Computed values

compound	symmetry	case	experiment	theory	calculated band gap [eV]
Mo2LaSi2C	P4/mmm	+2.4% uniaxial strain along [110], other dimensions held	-	HSE06 hybrid DFT	0.00
B2AsSb	P-4m2	-	-	HSE06 hybrid DFT	1.42
Ga4InN3As2	R3m	-	-	HSE06 hybrid DFT	0.00
Y2NiCuC (yttrium nickel copper carbide)	P4/mmm	-	-	optB86b-vdW	0.00
GaCu2BTe4	I-4	-	-	DFT-LDA	0.72
Zn2BeSTe2	P6_3mc	+3% biaxial strain in the (11-20) plane	-	DFT (PBEsol)	0.19
ZnHgS2 (zinc mercury sulfide)	Pmn2_1	+1.5% biaxial strain in the (001) plane, other dimensions held	-	M06-2X	3.84
cinnabar-type HgSe	P3_221	-	HgSe (F-43m): band gap 0.0 eV (zero-gap material)	HSE06+D3	1.59